DFT results

crystal  method  remark  log10 of the forward rate constant in s⁻¹ at 200 °C, per site at unit coverages  log10 of the forward rate constant in s⁻¹ at 300 °C, per site at unit coverages  log10 of the forward rate constant in s⁻¹ at 400 °C, per site at unit coverages  log10 of the site-normalized backward rate constant in s⁻¹ at unit coverages, 300 °C
conversion of adsorbed CH<sub>3</sub>OH and adsorbed bromine into adsorbed CH<sub>3</sub>O and adsorbed HBr on Mo(111)  harmonic transition-state theory on optB88-vdW//rev-vdW-DF2  the same calculation in rev-vdW-DF2 missed its lab check on barriers  -0.5  2.0  3.8  12.7